Calculated properties

Calculations on WTa5Ti2 (#115) with EAM (force field) yield a C44 of 38.08 GPa, a νH of 0.338, an aggregate compressional wave velocity VP of 4.246 km/s, a polycrystalline shear wave velocity of 2.103 km/s and a θD^el of 268.1 K.
With MACE-MPA-0 (machine-learned potential), we obtain for TiPt2Al5 (I4/mmm) a C44 of 58.62 GPa, a νH of 0.284, an aggregate compressional wave velocity VP of 4.949 km/s, a polycrystalline shear wave velocity of 2.717 km/s and a θD^el of 363.2 K.
Calculations on NbIr2Co (P4/mmm) with SevenNet-0 (machine-learned potential) yield a C44 of 59.30 GPa, a νH of 0.388, an aggregate compressional wave velocity VP of 4.809 km/s, a polycrystalline shear wave velocity of 2.057 km/s and a θD^el of 285.5 K.
With MACE-MPA-0+D3(BJ) (machine-learned potential), we obtain for Al2TeSe (P-6m2) a C44 of 10.54 GPa and a νH of 0.268.
With PET-OMat-S (machine-learned potential), we obtain for WMnAs (P4/nmm) (remark: not the ground state) a C44 of 19.98 GPa and a νH of 0.415.
Calculations on LaCdIn5 (#123) with SevenNet-0 (machine-learned potential) yield a C44 of 12.45 GPa, a νH of 0.388, an aggregate compressional wave velocity VP of 2.642 km/s, a polycrystalline shear wave velocity of 1.130 km/s and a θD^el of 125.9 K.
With PET-OMAD-S (machine-learned potential), we obtain for CaAg2SnTe4 (#121) a C44 of 10.47 GPa, a νH of 0.420, an aggregate compressional wave velocity VP of 2.770 km/s, a polycrystalline shear wave velocity of 1.027 km/s and a θD^el of 106.4 K.
With PET-MAD-S 1.6 (machine-learned potential), we obtain for AuBGeS4 (#82) a C44 of 18.03 GPa, a νH of 0.358, an aggregate compressional wave velocity VP of 4.388 km/s, a polycrystalline shear wave velocity of 2.066 km/s and a θD^el of 255.8 K.
With DFT-LDA, we obtain for Fe3SnCd2 (P4/mmm) (remark: doubtful: it relaxed to a cell whose proportions differ from the given one's by over 8%) a C44 of 98.56 GPa, a maximum local spin moment of 2.406 μ_B, a magnetocrystalline anisotropy K per atom (K > 0 for an easy axis) of 0.106 meV atom⁻¹, a magnetocrystalline anisotropy energy per unit volume (positive values favor an easy axis) of 1.179 MJ/m³ and an orbital part of the moment on the most strongly magnetic element of 0.087 μ_B.
With SevenNet-l3i5 (machine-learned potential), we obtain for PdSi3P4 (#121) a C44 of 22.54 GPa, a νH of 0.411, an aggregate compressional wave velocity VP of 5.547 km/s, a polycrystalline shear wave velocity of 2.160 km/s and a θD^el of 274.6 K.
Calculations on LiCuIn2Se4 (#121) with MACE-MPA-0 (machine-learned potential) yield a C44 of 23.83 GPa, a νH of 0.316, an aggregate compressional wave velocity VP of 3.507 km/s, a polycrystalline shear wave velocity of 1.818 km/s and a θD^el of 204.4 K.
With PET-OMat-S (machine-learned potential), we obtain for V4Mn5 (#139) a C44 of 91.20 GPa, a νH of 0.282, an aggregate compressional wave velocity VP of 6.689 km/s, a polycrystalline shear wave velocity of 3.688 km/s and a θD^el of 537.6 K.